First-principles data

- triclinic C2H7N11 [P-1, triclinic]: r2SCAN+rVV10 formation energy 0.1 eV/atom